Computed values

[r2SCAN] monoclinic AlGa2As3 (space group Cm, No. 8) (remark: doubtful: it includes the strain energy of another functional's geometry): total-energy difference E − E(ordered Imm2) = -0.312 meV per atom
[PBE+D3] Ga2AlP3 (space group Cc) (remark: doubtful: it includes the strain energy of another functional's geometry): total-energy difference E − E(ordered Imm2) = 0.013 meV per atom
[PBE0] In2GaP3 (space group Cc) (remark: doubtful: it includes the strain energy of another functional's geometry): total-energy difference E − E(ordered Imm2) = -2.993 meV per atom
[PET-MAD-S 1.6 (machine-learned potential)] monoclinic Al2GaSb3 (space group Cm, No. 8): total-energy difference E − E(ordered Imm2) = -0.735 meV per atom